Calculated properties

crystal & symmetry & system & theory & remark & work function φ [eV] \\
\hline
(11-20)-oriented MoW₃C₄ surface & #187 & film thickness 4.3 Å & r2SCAN & - & 4.5 \\
(11-20)-oriented GaPt₃Sc₄ surface & #166 & film thickness 4.6 Å & r2SCAN & - & 3.6 \\
(010)-oriented In₄La₃Mg₂ surface & #12 & film thickness 7.4 Å & r2SCAN+D3(BJ) & - & 3.6 \\
Al₃Pt₂ & - & film, in (11-20) orientation,, roughly 8 Å in thickness, outermost Al sites occupied by Ga & r2SCAN & - & 4.8 \\
(100)-oriented PdBaSi₃ surface & #107 & film thickness 4.4 Å & r2SCAN+SOC & - & 3.4 \\
(110)-oriented Ga₄Co₅Mn surface & #123 & film thickness 4.0 Å & r2SCAN & doubtful & 4.5 \\
(100)-oriented InPd₂La₂ surface & #127 & film thickness 3.9 Å & r2SCAN & - & 2.5 \\
(101)-oriented Sn₄NiIr surface & #123 & film thickness 14.5 Å & r2SCAN+rVV10 & - & 4.4 \\
(010)-oriented Zn₆MnMg surface & #38 & film thickness 8.3 Å & HSE06 & doubtful & 3.8 \\
(110)-oriented Pd₂P surface & #225 & film thickness 10.0 Å & r2SCAN & - & 4.7 \\
Zr2PdZn2 & P4/mbm & (101) surface, 10.0 Å film & OFR2 & - & 3.6 \\
(10-10)-oriented ZnPd₅ surface & #189 & film thickness 12.3 Å & MS-B86bl & - & 4.4 \\
(10-11)-oriented Cu₂Sb₃ surface & #167 & film thickness 11.2 Å & HSE06 & - & 4.5 \\
Hf₂Si & - & film, in (10-10) orientation,, roughly 12 Å in thickness, outermost Hf sites occupied by Ta & rev-vdW-DF2 & - & 4.4 \\
(11-20)-oriented Ni₅Pd surface & #187 & film thickness 7.6 Å & r2SCAN & - & 4.4 \\
Ni₄Pd₄Rh & - & film, in (100) orientation,, ≈8-Å-thick layer with the outermost Ni substituted by Au, indices in the ordered crystal's lattice basis & PBEsol & - & 5.2 \\